Task: estimate the transition-state theory on ωB97M-V//r²SCAN+rVV10 result for the reaction O-H* + HfCp2Cl2 → O-Hf(C5H5)Cl2* + CpH (HfCp2Cl2 = dichlorobis(cyclopentadienyl)hafnium) at a full inhibitor layer of bis(dimethylamino)dimethylsilane (bound by SiMe2(NMe2)2 + H* → SiC4H12N* + C2H7N; 2.1 per nm²), less one molecule per cell, on amorphous SiO2 with 4.1 OH per nm² (1.45 nm² cell, gas at 10 Pa) (remark: not checked against measurements; one patch of a glass that a learned potential made; the reference layer relaxed to a lower form; the slab has a lower form; with estimated vibrations).
Answer: log10 of the net rate per site in s⁻¹ at 150 °C, for this reaction in the absence of competing ones -8.3, log10 of the net rate per site in s⁻¹ at 250 °C, for this reaction in the absence of competing ones -7.1 and log10 of the net rate per site in s⁻¹ at 350 °C, for this reaction in the absence of competing ones -6.1